conversion of adsorbed CH3CH2I to adsorbed CH2CH2I plus adsorbed hydrogen on Ir(111) covered beforehand by 1.9 hfac per nm², 1.61 nm² cell, hfac: hexafluoroacetylacetonate / r²SCAN+rVV10//rev-vdW-DF2 (remark: the same calculation in rev-vdW-DF2 missed its lab check on clean surfaces' barriers) / activation energy (Ea) relative to the adsorbed reactant state 0.83 eV / reverse activation energy relative to the separately adsorbed products 0.83 eV